Computed values

a dangling bond of Si3≡Si• type near the Si(001)/HfO2 interface (0.7 Å into the Si from interface 2, the lower (001) face of Si against HfO2, total charge 0, reaction: among the atoms of Si-H + HCl, a step that breaks Si-H, O-H and Hf-Cl and forms Si-Cl, Hf-Cl, Hf-H and H-H) was studied in r2SCAN + harmonic transition-state theory (remark: one path at one site in one model; a more direct path may be much lower; only H's modes are counted; no tunnelling; not checked against measurements), where its deuterium kinetic isotope effect (kH/kD) on the forward rate constant at 125 °C equals 3.5, its deuterium kinetic isotope effect (kH/kD) on the forward rate constant at 400 °C equals 2.2, its ratio of reverse rate constants for H and D, kr(H)/kr(D), at 125 °C equals 3.3 and its ratio of reverse rate constants for H and D, kr(H)/kr(D), at 400 °C equals 2.3.